LaTe3 (space group Cmcm) | r²SCAN+rVV10 | energy of formation -1.3 eV per atom
AgNTi2 (space group P-3m1) | r2SCAN meta-GGA | energy of formation -1.0 eV per atom
Al2Ir3Zn2 (space group I4/mmm) | r2SCAN meta-GGA | energy of formation -0.7 eV per atom
CuNa2Ni4Sn3 (space group I4/mmm) | r²SCAN+rVV10 | energy of formation -0.1 eV per atom
Na2O7Sn3 (space group P-1) | r2SCAN meta-GGA | energy of formation -1.8 eV per atom
NaO7RbTl2V2 (space group P3) | r2SCAN meta-GGA | energy of formation -2.2 eV per atom
Ca3MgRu2Si2 (space group P4/nmm) | r²SCAN+rVV10 | energy of formation -0.5 eV per atom
Lu2Te3 (space group C2/m) | r²SCAN+D4 | energy of formation -1.5 eV per atom
N8Sb3Sc9 (space group P-3m1) | r2SCAN meta-GGA | energy of formation -1.8 eV per atom
LaPSrTe (space group Pmmn) | HSE06+D3 | energy of formation -1.8 eV per atom
Cd7Mg16Sb2Te23 (space group P1) | HSEsol | energy of formation -0.8 eV per atom
MgNb3O6 (space group P6322) | r2SCAN meta-GGA | energy of formation -2.7 eV per atom
Al2MnO5 (space group C2/c) | r2SCAN meta-GGA | energy of formation -2.8 eV per atom
Ca2O5Pd3 (space group Cmmm) | r2SCAN meta-GGA | energy of formation -1.7 eV per atom
Ir3Pd2Te9 (space group Cmcm) | r2SCAN meta-GGA | energy of formation -0.2 eV per atom
Cu2Ni2SnZn3 (space group P-4m2) | HSE06 hybrid DFT | energy of formation -0.1 eV per atom
Cs2O6PoTe (space group Fm-3m) | r2SCAN meta-GGA | energy of formation -1.2 eV per atom
Cu3NaO4 (space group Pm-3n) | r²SCAN+U+rVV10 | energy of formation -0.9 eV per atom
ScMnB4 (space group Cmmm) | r2SCAN meta-GGA | energy of formation -0.7 eV per atom
Bi6C20In8Pb5SnTeTi8Zr28 (space group Cm) | r2SCAN meta-GGA | energy of formation -0.7 eV per atom
alpha-NiS | r2SCAN meta-GGA | energy of formation -0.5 eV per atom [experimental value: formation enthalpy -92.8 kJ/mol (NiAs type, 298 K)]
Ca2F2S (space group P-3m1) | r2SCAN meta-GGA | energy of formation -3.5 eV per atom
CsHg2Cl2 (space group P4/mmm) | r²SCAN+rVV10 | energy of formation -1.0 eV per atom
N12Nb2Re3W3 (space group P-62m) | DFT (PBEsol) | energy of formation -0.6 eV per atom